r²SCAN predicts that an O atom (bonded to 1 Ga and 3 Zn; to 1 In, 1 Ga and 2 Zn without the defect; 2.59 Å from the defect) at interstitial H (charge -1; as H on metal; nearest metals In at 1.8 Å, Zn at 1.9 Å, Zn at 2.1 Å, Zn at 2.3 Å and In at 3.2 Å) in InGaZnO4 quenched into the amorphous state at 3 K ps⁻¹ (remark: such values missed their lab check; a learned potential made the glass; usually not the lowest form at this charge; includes a lasting rearrangement of the glass) has a C_Q (e²qQ/h) of ¹⁷O of 2.78 MHz and an EFG asymmetry parameter η of 0.70.